Relaxed structures from a DFT study of these cases:
- the Σ3 (112)[1-10] symmetric tilt grain boundary in fcc Ir; pulled along its normal at 0 K with the lateral lattice held, 32-site bicrystal 2.7 Å across at its narrowest with boundaries 13 Å apart
- a perfect crystal of fcc Ir; pulled normal to (112) at 0 K with the lateral lattice held and no shear, in its smallest cell

They can include metastable forms, forms that only their symmetry keeps from distorting, and reference structures, such as a clean host or a free molecule. Many lattices were held, and may come from another functional. Learned potentials proposed many of the starting structures, and made any amorphous part.

A periodic cell (1 Ir atom), relaxed in PBEsol with the lattice held, which leaves a tensile stress of 50.7 GPa along z:
1
Lattice="-1.3555 -2.2135 0.9704 1.3555 -2.2135 0.9704 0 2.2135 1.9408" pbc="T T T"
Ir 0 0 0

A periodic cell (1 Ir atom), relaxed in PBEsol with the lattice held, which leaves a tensile stress of 48.7 GPa along z:
1
Lattice="-1.3555 -2.2135 0.9939 1.3555 -2.2135 0.9939 0 2.2135 1.9877" pbc="T T T"
Ir 0 0 0

A periodic cell (1 Ir atom), relaxed in PBEsol with the lattice held, which leaves a tensile stress of 52.8 GPa along z:
1
Lattice="-1.3555 -2.2135 0.9352 1.3555 -2.2135 0.9352 0 2.2135 1.8704" pbc="T T T"
Ir 0 0 0

A periodic cell (1 Ir atom), relaxed in PBEsol with the lattice held, which leaves a tensile stress of 52.9 GPa along z:
1
Lattice="-1.3555 -2.2135 0.9293 1.3555 -2.2135 0.9293 0 2.2135 1.8586" pbc="T T T"
Ir 0 0 0

A periodic cell (1 Ir atom), relaxed in RPBE with the lattice held, which leaves a compressive stress of 0.1 GPa along z:
1
Lattice="-1.3746 -2.2448 0.7936 1.3746 -2.2448 0.7936 0 2.2448 1.5873" pbc="T T T"
Ir 0 0 0

A periodic cell (1 Ir atom), relaxed in RPBE with the lattice held, which leaves a tensile stress of 16.4 GPa along z:
1
Lattice="-1.3746 -2.2448 0.8175 1.3746 -2.2448 0.8175 0 2.2448 1.6349" pbc="T T T"
Ir 0 0 0

A periodic cell (1 Ir atom), relaxed in RPBE with the lattice held, which leaves a tensile stress of 28.4 GPa along z:
1
Lattice="-1.3746 -2.2448 0.8413 1.3746 -2.2448 0.8413 0 2.2448 1.6825" pbc="T T T"
Ir 0 0 0

A periodic cell (1 Ir atom), relaxed in RPBE with the lattice held, which leaves a tensile stress of 36.7 GPa along z:
1
Lattice="-1.3746 -2.2448 0.8651 1.3746 -2.2448 0.8651 0 2.2448 1.7301" pbc="T T T"
Ir 0 0 0

A periodic cell (1 Ir atom), relaxed in RPBE with the lattice held, which leaves a tensile stress of 41.7 GPa along z:
1
Lattice="-1.3746 -2.2448 0.8889 1.3746 -2.2448 0.8889 0 2.2448 1.7778" pbc="T T T"
Ir 0 0 0

A periodic cell (1 Ir atom), relaxed in RPBE with the lattice held, which leaves a tensile stress of 44.0 GPa along z:
1
Lattice="-1.3746 -2.2448 0.9127 1.3746 -2.2448 0.9127 0 2.2448 1.8254" pbc="T T T"
Ir 0 0 0

A periodic cell (1 Ir atom), relaxed in RPBE with the lattice held, which leaves a tensile stress of 44.5 GPa along z:
1
Lattice="-1.3746 -2.2448 0.9365 1.3746 -2.2448 0.9365 0 2.2448 1.873" pbc="T T T"
Ir 0 0 0

A periodic cell (1 Ir atom), relaxed in RPBE with the lattice held, which leaves a tensile stress of 43.6 GPa along z:
1
Lattice="-1.3746 -2.2448 0.9603 1.3746 -2.2448 0.9603 0 2.2448 1.9206" pbc="T T T"
Ir 0 0 0

A periodic cell (1 Ir atom), relaxed in RPBE with the lattice held, which leaves a tensile stress of 42.1 GPa along z:
1
Lattice="-1.3746 -2.2448 0.9841 1.3746 -2.2448 0.9841 0 2.2448 1.9682" pbc="T T T"
Ir 0 0 0

A periodic cell (1 Ir atom), relaxed in RPBE with the lattice held, which leaves a tensile stress of 40.3 GPa along z:
1
Lattice="-1.3746 -2.2448 1.0079 1.3746 -2.2448 1.0079 0 2.2448 2.0159" pbc="T T T"
Ir 0 0 0

A periodic cell (1 Ir atom), relaxed in RPBE with the lattice held, which leaves a tensile stress of 44.2 GPa along z:
1
Lattice="-1.3746 -2.2448 0.9484 1.3746 -2.2448 0.9484 0 2.2448 1.8968" pbc="T T T"
Ir 0 0 0

A periodic cell (1 Ir atom), relaxed in RPBE with the lattice held, which leaves a tensile stress of 44.4 GPa along z:
1
Lattice="-1.3746 -2.2448 0.9425 1.3746 -2.2448 0.9425 0 2.2448 1.8849" pbc="T T T"
Ir 0 0 0
